DFT results

Calculations on Zr31N32 (Pm-3m) with r2SCAN yield a shear elastic modulus of 156 GPa and an E of 389 GPa.
With r2SCAN+U+rVV10, we obtain for AgNi2CoO6 (C2/m) a net spin moment of 0.0 Bohr magnetons per atom.
With HSE06, we obtain for TlAg2Cu2Na7As4 (Cm) a calculated band gap of 0.5 eV.
With LDA, we obtain for Zn6Pd38As (Amm2) an E_form of -0.2 eV per atom.
With r2SCAN, we obtain for CoLaLi2H8 (P-3m1) an E_form of -0.5 eV per atom.
Calculations on Zr4Mn3Fe3Ni2 (R-3m) with r2SCAN yield a density of 7.41 g/cm³, an energy above the lowest-energy combination of other phases of 57 meV per atom, a crystal binding energy relative to isolated atoms of 4.85 eV per atom and a DOS(E_F) of 0.84 per eV per atom.
Calculations on α-vanadyl sulfate with r2SCAN+U yield a shear elastic modulus of 49 GPa and an E of 112 GPa.
With r2SCAN, we obtain for Mn2SrN4 (I422) an average surface energy γ_avg of the Wulff particle of 0.55 J/m2, a relative area of the most exposed facet family in the Wulff construction of 82 %, an ECS flatness of 1, an elongation of the Wulff polyhedron of 3.21, a sphericity Ψ of the equilibrium particle shape of 0.74 and a formation energy ΔE_f for a 5 nm crystallite of -0.327 eV per atom.
With the study of adsorption in HSE06 (starting from r2SCAN+rVV10's structures), we obtain for the (110) face of ZnCdTe2 (I-42d) a CO adsorption energy (HSE06) of -0.15 eV.
With r2SCAN, we obtain for V2Gd2O2Se3 (C2/m) an atomic volume of 18 Å3/atom.
Calculations on Lu7As3Se6 (P-31m) with HSE06 yield a calculated direct band gap of 2.04 eV and a calculated SOC-corrected band gap of 0.66 eV.
Calculations on IrMn11Se12 (C2/m) with r2SCANh yield a net spin moment of 0.2 Bohr magnetons per atom.
With PBEsol, we obtain for the (10-10) surface of AuReN2 (P63/mmc) a work function Φ of 6.0 eV.
Calculations on the (010) face of TiCaF5 (C2/c) with r2SCAN+U+rVV10 yield a γ_surf of 0.8 J/m2.
With r2SCAN+rVV10, we obtain for SnHfBa3Se4S3 (P6_3) an E_form of -1.8 eV per atom.
Calculations on SnScNaO4 (Pmc2_1) (elements: metals) with r2SCAN yield a formation energy of the most stable exchange antisite pair of 0.09 eV.
Calculations on Pt3ReMo2 (Pmma) with PBEsol yield a net spin moment of 0.0 Bohr magnetons per atom.
Calculations on ZrTiO4 (zirconium titanate) (C2/c) with r2SCAN yield a net spin moment of 0.0 Bohr magnetons per atom.
Calculations on hexagonal close-packed aluminum with r2SCAN yield an elongation of the Wulff polyhedron of 1.03, an ECS flatness of 1, a relative area of the most exposed facet family in the Wulff construction of 37 %, an average surface energy γ_avg of the Wulff particle of 0.89 J/m2, a formation energy ΔE_f for a 5 nm crystallite of 0.154 eV per atom and a sphericity Ψ of the equilibrium particle shape of 0.93. When Al (Fm-3m) is measured, the mean surface energy is 1.1 J/m² (300 K, approximate).
Calculations on Al6Mg9Na8SiP16 (P1) with HSEsol yield an E_form of -0.7 eV per atom.
With r2SCAN, we obtain for Cd4Ni4FeMn2 (P4/mmm) a density of 7.93 g/cm³, an energy above the lowest-energy combination of other phases of 261 meV per atom, a crystal binding energy relative to isolated atoms of 2.97 eV per atom and a DOS(E_F) of 0.43 per eV per atom.
With r2SCAN, we obtain for the (111) surface of TlCaN (P4/nmm) a work function Φ of 3.9 eV.
With r2SCAN, we obtain for the (110) face of HfScN2 (P4/nmm) a γ_surf of 1.6 J/m2.
Calculations on V_Ag in GaBeAgTe3 (Cc) with the study of a defect (r2SCAN+rVV10, against HSE06's band edges) yield an E_f(defect) at E_F = (E_V + E_C)/2 for the most favorable chemical potentials of -0.36 eV.
Calculations on the (10-14) face of HfBaAs2 (R-3m) with r2SCAN+rVV10 yield a γ_surf of 0.6 J/m2.
With r2SCAN+rVV10, we obtain for Bi4SnTi3Cs (P6/mmm) a density of 7.52 g/cm³, a crystal binding energy relative to isolated atoms of 3.63 eV per atom and a DOS(E_F) of 0.543 per eV per atom.
With r2SCAN, we obtain for the (11-21) surface of SmIrIn (P-62m) a r2SCAN E_ads(CH4, molecular) of -0.20 eV.
With r2SCAN, we obtain for Ho2CaSrSb2Se2 (I4/mmm) an atomic volume of 29 Å3/atom.
With r2SCAN+U, we obtain for GeV2MoO10 (P-1) an E_form of -2.1 eV per atom.
With r2SCAN+rVV10, we obtain for the (210) face of AlInP2 (Pna2_1) a γ_surf of 0.9 J/m2.
With r2SCAN+rVV10, we obtain for VLi4Rb2SbS8 (P-42m) an incompressibility of 30 GPa.
Calculations on Pd11YLaCa11F72 (P1) with r2SCAN yield an atomic volume of 14 Å3/atom.